DFT results

1. clean (0001) surface of ruthenium, N atom (bonded to 2 C and Ta) of intact adsorbed Ta(NtBu)(NEt2)3, surface concentration Γ = 0.63 nm⁻²: r2SCAN on r2SCAN+rVV10 geometries ground-state Bader charge of N -1.24 e, N Bader charge (core-hole state, incl. hole charge) -1.18 e, increase in the adsorbate's Bader electron population with the core hole (an overestimate of the charge transfer) 0.72
2. bare InP(110), N atom (in C2H6N; bonded to 2 C, and to P of the surface) of reacted Sn(NMe2)4 (split into C6H18N3Sn (on In) and C2H6N (on P)), coverage 0.68 per nm²: r2SCAN on r2SCAN+rVV10 geometries (remark: other products may be lower) ground-state Bader charge of N -1.51 e, N Bader charge (core-hole state, incl. hole charge) -1.33 e, increase in the adsorbate's Bader electron population with the core hole (an overestimate of the charge transfer) 0.26
3. clean β-Ga2O3(010) slab, N atom (in H8NSi3; bonded to 3 Si, and to Ga of the surface) of reacted trisilylamine (split into H8NSi3 (on Ga and O) and H (on Ga)), surface concentration Γ = 0.73 nm⁻²: r2SCAN on r2SCAN+rVV10 geometries (remark: the surface is metastable, as it has a lower form; other products may be lower) ground-state Bader charge of N -2.23 e, N Bader charge (core-hole state, incl. hole charge) -1.72 e, increase in the adsorbate's Bader electron population with the core hole (an overestimate of the charge transfer) 0.26
4. Si(110), with one H on each top Si atom, N atom (in N2, which has no bond to the surface; bonded to N; one of 2 alike) of reacted N2O (split into N2 (with no bond to the surface) and O (on Si)), coverage 0.80 per nm²: r2SCAN on r2SCAN+rVV10 geometries (remark: other products may be lower; less sure, as electrons probably drifted into a level that the hole pulls down; a charge-transfer final state, so the main line may lie higher) N Bader charge (core-hole state, incl. hole charge) -0.61 e, increase in the adsorbate's Bader electron population with the core hole (an overestimate of the charge transfer) 0.62
5. bare TiN(100), N atom (bonded to 2 C and Sn, and to Ti of the surface) of intact adsorbed Sn(NMe2)4, coverage 0.86 per nm²: r2SCAN on r2SCAN+rVV10 geometries (remark: at best metastable, as a reacted form is lower) ground-state Bader charge of N -1.18 e, N Bader charge (core-hole state, incl. hole charge) -1.16 e, increase in the adsorbate's Bader electron population with the core hole (an overestimate of the charge transfer) 0.84
6. GaN, native gallium interstitial adjacent to calcium incorporated on the gallium sublattice, charge state 0: r²SCAN atoms-in-molecules (AIM) charge of one nitrogen atom 3.2 Å from the defect's center -1.61 e, average Bader charge of 2 N atoms 3.5 Å from the defect center -1.67 e, atoms-in-molecules (AIM) charge of one nitrogen atom 3.7 Å from the defect's center -1.67 e, Ga QTAIM charge (single atom, 3.8 Å from the defect centre, lower-valued of 2 site types there) 1.28 e, Ga QTAIM charge (single atom, 3.8 Å from the defect centre, higher-valued of 2 site types there) 1.59 e, atoms-in-molecules (AIM) charge of one gallium atom 3.9 Å from the defect's center 1.56 e
7. h-BN, interstitial hydrogen atom adjacent to a nitrogen-on-boron antisite, at the experimental lattice parameters, charge state +1: r²SCAN atoms-in-molecules (AIM) charge of one nitrogen atom 3.0 Å from the defect's center -2.22 e
8. Al2O3(1-102) (α phase, clean surface), N atom (bonded to 2 H and C, and to Al of the surface; donating an H bond to O) of intact adsorbed aniline, surface concentration Γ = 0.82 nm⁻²: r2SCAN on r2SCAN+rVV10 geometries ground-state Bader charge of N -1.38 e, N Bader charge (core-hole state, incl. hole charge) -1.32 e, increase in the adsorbate's Bader electron population with the core hole (an overestimate of the charge transfer) 0.15
9. hydroxyl-covered m-HfO2(-111) with terminal OH at 2.3/nm², bridging OH at 2.3/nm² and H2O at 2.3/nm², N atom (in C9H17N2Zr; bonded to 2 C and Zr; N-C 1.45 Å, N-Zr 2.10 Å) of the adsorbed product of the step O-H* + ZrCp(NMe2)3 → O-Zr(C5H5)(NMe2)2* + HNMe2, surface concentration Γ = 0.76 nm⁻²: r2SCAN on r2SCAN+rVV10 geometries (remark: the product may have lower forms) ground-state Bader charge of N -1.28 e, N Bader charge (core-hole state, incl. hole charge) -1.20 e, increase in the adsorbate's Bader electron population with the core hole (an overestimate of the charge transfer) 0.12
10. AlN, native nitrogen interstitial adjacent to zirconium incorporated on the aluminum sublattice, charge state 0: r²SCAN atoms-in-molecules (AIM) charge of one nitrogen atom 2.8 Å from the defect's center -2.24 e, atoms-in-molecules (AIM) charge of one aluminum atom 2.9 Å from the defect's center 2.40 e, atoms-in-molecules (AIM) charge of one aluminum atom 3.0 Å from the defect's center 2.39 e, average Bader charge of 2 N atoms 3.1 Å from the defect center -2.38 e, atoms-in-molecules (AIM) charge of one nitrogen atom 3.5 Å from the defect's center -2.39 e, atoms-in-molecules (AIM) charge of one aluminum atom 3.6 Å from the defect's center 2.40 e
11. bare β-Si3N4(10-10), surface N atom (bonded to 3 Si, and to B of the adsorbate; 0.4 Å above the adsorbate-free surface's top heavy atom) beside intact adsorbed BCl3, coverage 0.76 per nm²: r2SCAN on r2SCAN+rVV10 geometries (remark: at best metastable, as a reacted form is lower; a bond of the surface opens) ground-state Bader charge of N -2.29 e, N Bader charge (core-hole state, incl. hole charge) -1.74 e
12. TiN(111)/o-Hf0.5Zr0.5O2/TiN(111) heterostructure with extra O at an areal density of 5.6 nm⁻², added N atom (bonded to 3 Ti at 2.08 to 2.12 Å and 1 Zr at 2.10 Å; 1.3 Å outside the electrode's outer plane that the polarization points away from) at N on O's site (1.3 Å outside the electrode's outer plane that the polarization points away from) in a stack: r²SCAN (remark: one small model of the interface; the oxide has a head-to-head domain wall) ground-state Bader charge of N -1.74 e